Calculated properties

BaVN₂O₈ (C2/m) was studied in r2SCAN meta-GGA, where its magnetic moment equals 0.08 μB/atom.
LiMn3Co4O12 (Im-3) was studied in r2SCAN meta-GGA, where its magnetic moment equals 0.90 μB/atom.
Li₂NiZrO₄ (C2/m) (uniaxial strain ∥ [010]: -2.4%) was studied in PW91, where its magnetic moment equals 0.25 μB/atom.
Within HSE06 hybrid DFT, matlockite-type samarium oxychloride ((110) in-plane biaxial strain of +0.8%) is found to have a magnetic moment of 1.67 μB/atom.